Computed values

| formula | space group | system | method | remark | ω_max(Γ) [cm⁻¹] |
|---|---|---|---|---|---|
| ScNiCuAl | #164 | - | SevenNet-0 (machine-learned potential) | without LO-TO splitting | 295 |
| MoWO6 | #99 | -1% biaxial strain in the (001) plane | PET-MAD-S 1.6 (machine-learned potential) | without LO-TO splitting | 1026 |
| VZnGa2 | #119 | - | PET-MAD-S 1.6 (machine-learned potential) | without LO-TO splitting | 289 |
| HfZr3SiO10 | #160 | - | SevenNet-0 (machine-learned potential) | without LO-TO splitting | 734 |
| Y2AuPd3 | #99 | - | PBEsol | without LO-TO splitting | 173 |
| La4ZnAg2In | #166 | - | PET-MAD-S 1.6 (machine-learned potential) | without LO-TO splitting | 125 |
| K2AgBr7 | #139 | - | PBEsol | without LO-TO splitting | 254 |
| InAu2Sb | #11 | - | PET-OMat-S (machine-learned potential) | without LO-TO splitting | 131 |